Relaxed structures from a DFT study of the gas-phase abstraction Cu(P(CH3)3)Cp + NH2 → Cu(P(CH2)(CH3)2)Cp + NH3

They can include metastable forms and fragments. Learned potentials proposed many of the starting structures.

The reactants' complex (8 C, 1 Cu, 16 H, 1 N and 1 P atoms, doublet), relaxed in ωB97X-D3(BJ):
27
pbc="F F F"
Cu 0.066 -0.714 0.636
C 1.834 0.654 -1.891
H 2.528 1.158 -1.203
H 1.85 1.166 -2.866
H 2.144 -0.393 -2.01
P 0.167 0.636 -1.176
C -0.855 -0.071 -2.496
H -0.718 0.464 -3.449
H -0.553 -1.122 -2.602
H -1.914 -0.033 -2.204
C -0.315 2.393 -1.132
H 0.328 2.929 -0.418
H -1.354 2.475 -0.781
H -0.229 2.868 -2.122
C 0.55 -0.302 2.849
H 1.565 -0.131 3.208
C -0.091 -1.567 2.717
H 0.348 -2.535 2.96
C -1.421 -1.35 2.235
H -2.166 -2.123 2.047
C -1.588 0.04 2.043
H -2.49 0.536 1.683
C -0.365 0.688 2.416
H -0.181 1.763 2.384
N 0.813 -2.129 -0.47
H 1.748 -2.319 -0.109
H 0.299 -2.98 -0.248
